First-principles data

hexagonal ScZrSi [P-62m]
functional: r2SCAN
remark: metallic, and in good metals electrons carry most of the heat
bulk over shear modulus: 1.63
longitudinal sound speed: 6.57 km/s
transverse sound speed: 3.81 km/s
mean sound speed: 4.23 km/s
Debye temperature: 467 K
minimum lattice thermal conductivity: 1.1 W/(m K)

rhombohedral CaSc₂Ni₉ [R-3m]
functional: r2SCAN
bulk modulus: 151 GPa

tetragonal Mn₄Pt₁₅Zn [P4/mmm]
functional: r2SCAN
states at Fermi level with spin-orbit coupling: 0.78 per eV per atom
cohesive energy with spin-orbit coupling: 5.04 eV/atom

V5NiIr4 [P4/mmm]
functional: r2SCAN
nearest neighbours (V–Ni): 2.56 Å
nearest neighbours (V–Ir): 2.62 Å

orthorhombic Sr₂Pd₆PTe [Pmmn]
functional: r2SCAN
states at the Fermi level per eV per atom of its element (Sr 4d): 0.24
states at the Fermi level per eV per atom of its element (Pd 4d): 0.22
states at the Fermi level per eV per atom of its element (P 3p): 0.32
states at the Fermi level per eV per atom of its element (Te 5s): 0.023
states at the Fermi level per eV per atom of its element (Te 5p): 0.35

tetragonal K₇O₂I₂Br [I4/mmm]
functional: r2SCAN+rVV10
energy above hull: 5 meV/atom
cohesive energy: 2.90 eV/atom
density: 2.87 g/cm³
formation energy with spin-orbit coupling: -1.521 eV/atom

hexagonal NdRh₃Si₂ [P6/mmm]
functional: r2SCAN
colour CIELAB (L*): 83
colour CIELAB (a*): -5
colour CIELAB (b*): 19
colour CIELAB (C*): 19

monoclinic MnSb₂Se₄ [C2/m]
functional: r2SCAN+rVV10
sizes of spin moments (with spin-orbit coupling, Mn): 4.34 μB

CsCrUS4 [P-1]
functional: r2SCAN+rVV10
energy above hull: 107 meV/atom
cohesive energy: 4.69 eV/atom
density: 4.80 g/cm³
formation energy with spin-orbit coupling: -1.424 eV/atom

C10H8Ag3ClN2O4S2 [C2/c]
functional: HSE06
calculated least direct gap: 3.21 eV
calculated band gap with spin-orbit coupling: 3.11 eV

tetragonal TiPd₇ [I4/mmm]
functional: r2SCAN
formation energy: -0.4 eV per atom

CrTa6C3S6 [C2/m]
functional: r2SCAN
formation energy: -1.0 eV per atom

monoclinic TlMnF₄ [C2/c]
functional: r2SCAN+U
other spins edge below the valence band top: 0.77 eV
other spins edge above the conduction band bottom: 1.89 eV

orthorhombic Y₂PdGe₃ [Pmm2]
functional: r2SCAN
field gradient Vzz (Pd): 9.57 ×10²¹ V/m²
field gradient's asymmetry (Pd): 0.46
quadrupole coupling size (Pd): 153 MHz
highest NQR line (Pd): 44.1 MHz

tetragonal La₂IrIn [P4/mmm]
functional: r2SCAN
unscreened plasma energy of free electrons: 4.37 eV
least unscreened plasma energy over polarisations: 3.37 eV
lowest plasmon: 11.43 eV
plasmonic quality −ε1/ε2 at 633 nm: 0.33
sunlight absorbed by an opaque piece: 39 %
daylight through a 10 nm film: 29 %

orthorhombic C₅H₄CuN₃O [Pnma]
functional: r2SCAN+rVV10
nearest neighbours (C–H): 1.08 Å
nearest neighbours (C–O): 1.19 Å
nearest neighbours (C–N): 1.20 Å
nearest neighbours (Cu–N): 1.96 Å

Ca6Ir5Al7 [P63/mcm]
functional: r2SCAN
permittivity at 633 nm (ε1): 0.42
permittivity at 633 nm (ε2): 16

tetragonal NbPtAuZn [P4mm]
functional: r2SCAN
width of hyperbolic range: 0.00 eV
mean interband ε2 from 800 to 2500 nm: 38

tetragonal La₅Ru₂Pt [I4/mcm]
functional: r2SCAN
electrons per atom (filled shells, La 5d): 2.1
band centre from the Fermi level (filled shells, La 5d): -1.96 eV
electrons per atom (filled shells, La 4f): 0.2
band centre from the Fermi level (filled shells, La 4f): -1.63 eV
electrons per atom (filled shells, Ru 4d): 7.4
band centre from the Fermi level (filled shells, Ru 4d): -1.95 eV

monoclinic Mg₃Zn₂Ga₄ [C2/m]
functional: r2SCAN
absorption of a small sphere in water (400 to 700 nm): 7.6 μm²/μm³
absorption of a small sphere in water (700 to 1350 nm): 3.3 μm²/μm³

tetragonal Ba₂IrPdGe [P4/nmm]
functional: r2SCAN
plasma frequency: 2.16 eV
rms Fermi velocity: 4.15 ×10⁵ m/s
resistivity times mean free path: 45.2 ×10⁻¹⁶ Ω m²
lowest plasma frequency: 1.34 eV
highest plasma frequency: 2.47 eV
resistivity times mean free path along best axis: 34.5 ×10⁻¹⁶ Ω m²

monoclinic NaLi₃Np₂S₆ [C2/m]
functional: HSE06
calculated band gap: 2.1 eV

Zr2Zn3Ga3 [Pmmm]
functional: r2SCAN
mean Bader charge (Zr): 1.29 e
mean Bader charge (Zn): -0.33 e
mean Bader charge (Ga): -0.53 e

hexagonal SrLaIn [P6₃/mmc]
functional: r2SCAN
formation energy: -0.5 eV per atom

orthorhombic Sc₂Pd₂Zn [Immm]
functional: r2SCAN
formation energy: -0.8 eV per atom

rhombohedral Cu₃Co₃Te₈ [R-3m]
functional: r2SCAN
states at the Fermi level: 0.40 per eV per atom

AuHfN [R-3m]
functional: r2SCAN
reflectance (450 nm): 40 %
reflectance (550 nm): 58 %
reflectance (633 nm): 53 %
reflectance (650 nm): 51 %

monoclinic KInF₃ [C2/m]
functional: r2SCAN
electrons per atom (filled shells, F 2p): 5.6
band centre from the valence band top (filled shells, F 2p): -3.63 eV

tetragonal SrMnPdGe₂ [I-4m2]
functional: r2SCAN
volume: 20 Å³ per atom

MgV3(SO4)6 [P1]
functional: r2SCAN+U
energy above hull: 0.0 meV/atom
density: 2.86 g/cm³

rhombohedral PuMn₂ [R-3m]
functional: r2SCAN
interband ε2 (0.5 eV): 68
interband ε2 (0.75 eV): 62
interband ε2 (1 eV): 49
interband ε2 (1.25 eV): 44
interband ε2 (1.5 eV): 36
interband ε2 (2 eV): 25

tetragonal BaAuGe₃ [I4mm]
functional: r2SCAN
states at the Fermi level: 0.23 per eV per atom